Computed values

orthorhombic perovskite CaTiO3, gap: HSE06, wavelength: 589, thickness: 500 by r²SCAN => calculated Kane energy at the minimum direct band gap 0.56 eV
magnesium chromium oxide Mg3Cr2O7 in Cmc2_1 by r²SCAN+U => calculated Kane energy at the minimum direct band gap 0.01 eV, calculated offset of the absorption edge above E_g 0.03 eV, birefringence at a wavelength of 589 nm 0.271, n(589 nm) 2.67
SrV2O5 in Pmmn by r²SCAN+U => calculated Kane energy at the minimum direct band gap 0.00 eV, calculated offset of the absorption edge above E_g 0.09 eV, birefringence at a wavelength of 589 nm 0.284, n(589 nm) 2.30
Zn2Sn2SbP3 in C2 by r²SCAN => calculated Kane energy at the minimum direct band gap 3.26 eV